First-principles data

At the r2SCAN+U level, a (100) slab of ZnCoCr4O8 (F-43m, #216) (outermost layer half a plane of Co, subsurface Cr2O2, from the bulk band edges) shows an electron affinity χ of 2.23 eV.
At the r²SCAN level, the (10-1) surface of SrC2-II (C2/c) (ending in C over Sr) shows a filled surface-state level above Ev of 0.27 eV and an isotropic part of the surface stress tensor (positive for tension) of 0.8 N/m.
According to r2SCAN with HSE06 band edges, a substitutional Al impurity at the Ge site (AlGe) in Ru2Ge3 (Pbcn, #60) (site 8d at 0.17 0.07 0.59, in the growth that favours it most) has a formation energy in the 0 charge state with the Fermi level at the valence band maximum of 0.36 eV and a formation energy in the -1 charge state with the Fermi level at the valence band maximum of 0.36 eV.
At the r2SCAN with HSE06 band edges level, a substitutional Cl impurity at the O site (ClO) in Al4TiO8 (C2/m, #12) (site 4i at 0.44 0 0.08) (remark: further charges may be stable) shows a zero-phonon line for hole capture in charge state 0 of 3.01 eV, a reorganisation energy λ for hole capture by a centre of charge 0 of 0.86 eV, a mean phonon energy ħω for hole capture at q = 0 of 88 meV, a lower-bound estimate of the Huang–Rhys parameter S for hole trapping in charge state 0 of 9.7, a classical hole capture barrier (q = 0) of 1.35 eV and an emission maximum assuming radiative hole capture by a center of charge 0 of 2.15 eV.
According to r2SCAN+rVV10 with HSE06 band edges, a substitutional Mg impurity at the Al site (MgAl) in ZnAlSbTe (R3m, #160) (in the growth that favours it most) has a formation energy in the 0 charge state with the Fermi level at the valence band maximum of 1.40 eV and a formation energy in the -1 charge state with the Fermi level at the valence band maximum of 1.46 eV.
At the r²SCAN level, a (001) slab of Hf2CuGe4 (Cmcm, #63) (outermost layer Hf2CuGe4, subsurface Hf2CuGe4) shows a work function φ of 4.36 eV.
At the r²SCAN level, a randomly mixed alloy of SrZr0.625Sn0.375O3 (Pnma, #62) shows an alloy formation energy relative to the end members of -7.3 meV per atom, a ΔH_mix/[x(1 − x)] of -0.155 eV per shared site, a ρ of 5.77 g/cm3 and a unit-cell volume increase over the Vegard value of 0.0 %.
At the r2SCAN with HSE06 band edges level, Pr on Ca's site in CaGa2O4 (Pna21) (site 4a at 0.11 0.0 0, in the growth that favours it most) shows a defect formation energy at mid-gap of -1.13 eV.
According to r2SCAN with HSE06 band edges, a substitutional C impurity at the P site (CP) in Ag3Sn2Si3P6 (I-43m, #217) has a (−/0) thermodynamic transition level above the valence band edge of 0.02 eV and a (−/0) thermodynamic transition level below the conduction band edge of 0.49 eV.
According to r2SCAN with HSE06 band edges, a Ga self-interstitial (Ga_i) in ordered Ga0.875Al0.125As (F-43m, #216) has a (0/+) thermodynamic transition level above the valence band edge of 1.46 eV and a (0/+) thermodynamic transition level below the conduction band edge of 0.01 eV.
According to HSE06, a (110) slab of Ca2NbN3 (C2/c, #15) (outermost layer Ca, subsurface N and Ca, from the bulk band edges) has a valence band maximum below the vacuum level of 2.52 eV.
At the HSE06 level, a (103) slab of Ag2BeSnS4 (I-42m, #121) (outermost layer Ag, subsurface S, from the bulk band edges) shows a valence band maximum below the vacuum level of 6.03 eV.
According to r2SCAN+rVV10, dilute-limit W incorporation in HfTe5 (Cmcm, #63) (remark: it replaces Hf) has a solution energy E_sol at solute saturation of 1.24 eV, a volume change of -6.1 Å³ per solute atom and a magnetic moment m of the solute of 0.7 μ_B.
At the r²SCAN level, a (110) slab of Cu7Si (Fm-3m, #225) (outermost layer CuSi (out of Cu3Si), subsurface 4 Cu) shows a work function φ of 4.81 eV.
According to r2SCAN with HSE06 band edges, Mg on Ga's site in Ga3Al2P3S3 (Pmm2) (site 2h at 0.5 0.17 0.49) has a (−/0) thermodynamic transition level above the valence band edge of 0.14 eV and a (−/0) thermodynamic transition level below the conduction band edge of 2.53 eV.
According to r2SCAN+rVV10, a (100) slab of Ba3SrCa2Te6 (C2/m, #12) (outermost layer Te, subsurface BaCaTe) has a perpendicular relaxation of the outermost tellurium atoms away from the slab's central plane of 0.00 Å.